Computed values

1. YGaF6 in Fm-3m: HISS (remark: doubtful) directional harmonic mean hole mass ⟨1/m_h*⟩⁻¹ 3.598 m₀